Calculated properties

* Si-H bond of SiH2(SiH3)-H, a cluster model of Si, cleaved in water by OH⁻ with N(CH3)4⁺, with 3 extra water molecules treated explicitly, 1 mol L⁻¹ preassembled etchant, via an associative pathway: ωB97M-V/C-PCM//B3LYP-D4 (remark: this method missed its lab check; the change with temperature is unreliable) log10 of the Eyring rate constant per bond (s⁻¹) at 80 °C and 1 M preassociated etchant 2.0
* B-O cleavage by aqueous OH⁻ etchant in a B(OH)2-OSi(OH)3 cluster model of BSG (borosilicate glass), 1 extra explicit H2O, 1 M etchant, associative mechanism: LC-ωPBE-D3(BJ)/SMD//B3LYP-D4 (remark: this method missed its lab check; the change with temperature is unreliable; with so few waters the barrier may be far off) lg(k/s⁻¹) per bond from Eyring theory at 80 °C and c(etchant) = 1 mol/L 4.9
* aqueous Si(SiH3)3–Br + F⁻ reaction (Si–Br scission, cluster model of Si after halogen etching), explicit solvation by 6 further H2O, 1 mol dm⁻³ etchant, by an associative mechanism: r2SCAN-D4/SMD//B3LYP-D4 (remark: this method missed its lab check; the change with temperature is unreliable; rough, as its top isn't a saddle) lg(k/s⁻¹) per bond from Eyring theory at 80 °C and c(etchant) = 1 mol/L 7.6
* aqueous cleavage of the Si-O bond of Si(OH)3-OC(O)CH3 (a cluster model of deposited SiO2) by HF with H3O⁺, with 3 extra water molecules treated explicitly, 1 mol L⁻¹ preassembled etchant, via an associative pathway: ωB97M-V/C-PCM//B3LYP-D4 (remark: this method missed its lab check; the change with temperature is unreliable) log10 of the Eyring rate constant per bond (s⁻¹) at 80 °C and 1 M preassociated etchant 3.5